r2SCAN predicts that monoclinic Al2Ga2P3Sb [No. 8] has a calculated bandgap energy of 0.33 eV. HISS+SOC gives the (100) facet of alpha-sodium monouranate (thickness t = 11.4 Å) a calculated bandgap energy of 4.15 eV. HSE06+D3 gives a 2D form of monoclinic ZrSn3Se8 [No. 10] (2L) a calculated bandgap energy of 0.92 eV. PBEsol gives the (11-20) facet of trigonal BaLaPd2Sb2 [No. 164] (thickness t = 4.6 Å) a calculated bandgap energy of 0.00 eV. HISS gives orthorhombic NbW2 [No. 65] a calculated bandgap energy of 0.00 eV. vdW-DF2 predicts that hexagonal Sc3NiAl3Si2 [No. 189] has a calculated bandgap energy of 0.00 eV. optB86b-vdW predicts that monoclinic Nb2In [No. 11] has a calculated bandgap energy of 0.00 eV. HISS gives the (11-20) surface of LiNbO3-type MgTiO3 [R3c] (10.1 Å film) a calculated bandgap energy of 5.33 eV. When bulk MgTiO3 (R-3) is measured, the band gap is 3.7 eV (298 K).